Calculated properties

formula, symmetry, case, method, remark, result
hexagonal Mn4AuC2As, "P-6m2, no. 187", "(11-20) surface, d_slab = 7.4 Å", HSE12s, -, density of states within about 0.2 eV of the Fermi energy 0.287 states/eV per atom; spin polarization near EF 7.08 %; max. atomic spin moment ms 3.956 μB
monoclinic Ag3Al, "C2/m, no. 12", "(100) surface, d_slab = 10.0 Å", r2SCAN, -, workfunction 4.2 eV
YbIr, -, "(110)-oriented slab, t ≈ 12 Å, outermost Ir atoms replaced with Co", PBEsol, doubtful, workfunction 2.6 eV
monoclinic Zr2Nb2Fe4As3P, "Pm, no. 6", -, MS0, doubtful: it includes the strain energy of another functional's geometry, formation energy from the elements -0.7 eV/atom
rhombohedral Sc4Co2Cu, "R-3m, no. 166", "(0001) surface, d_slab = 14.1 Å", r2SCAN+rVV10, -, E_surf 1.3 J/m²
monoclinic CsRb2LaF6, "C2/m, no. 12", "(010) surface, d_slab = 14.0 Å", PET-MAD-S 1.6 (machine-learned potential), -, E_surf 0.2 J/m²
orthorhombic Gd2ZrO5, "Cmcm, no. 63", -, SevenNet-l3i5 (machine-learned potential), without LO-TO splitting, ω_max(Γ) 664 cm⁻¹
orthorhombic ZnGa2SnN4, "Pmm2, no. 25", "neutral N monovacancy (VN) (next to 2 Ga and 2 Zn), 32-atom simulation cell, with respect to the elemental phases", HSE06, doubtful: it includes the strain energy of another functional's geometry, formation enthalpy 2.6 eV
orthorhombic Co5CuAl6, "Cmmm, no. 65", "(010) surface, d_slab = 6.1 Å", vdW-DF2, doubtful, density of states within about 0.2 eV of the Fermi energy 0.530 states/eV per atom
CoSb2O6, P-31m, "(11-20) surface, 10.4 Å film", r2SCAN, not the ground state, max. atomic spin moment ms 2.729 μB
Y3AlN, Pm-3m, "Si substituting for Al, 1 in 8", MACE-MPA-0 (machine-learned potential), -, substitution energy E_sub 0.1 eV
hexagonal Ti4InGeC2, "P-6m2, no. 187", -, r2SCAN, -, unit-cell edge length a 3.110 angstrom; unit cell dimension c 13.52 angstrom